YGe3 [Cmcm], at 2 GPa by DFT-r2SCAN => distance from yttrium to the furthest atom in its first coordination sphere 3.227 Å, volumetric change -2.345 %
Y<sub>2</sub>Pt<sub>6</sub>Al intermetallic [#12], (001) in-plane biaxial strain of +1.5% by DFT-r2SCAN => distance from yttrium to the furthest atom in its first coordination sphere 3.673 Å, strain along the (001) plane normal -1.591 %
Y<sub>5</sub>ScGa<sub>2</sub>O<sub>2</sub> (yttrium scandium gallium oxide) [#38] by DFT-r2SCAN => distance from yttrium to the furthest atom in its first coordination sphere 2.487 Å
YIrGe<sub>2</sub> (yttrium iridium germanide) [#63], at 6 gigapascals by DFT-r2SCAN => distance from yttrium to the furthest atom in its first coordination sphere 3.663 Å, volumetric change -4.393 %
YScN<sub>2</sub> (yttrium scandium nitride) [#12], uniaxial strain ε = -3% along [010] by DFT-r2SCAN => distance from yttrium to the furthest atom in its first coordination sphere 2.433 Å, mean lateral strain ε<sub>lat</sub> 0.600 %